First-principles data

Compound, Space group, Method, Enthalpy of formation [eV per atom]
Cd2HgO3, R-3m, r²SCAN, -0.98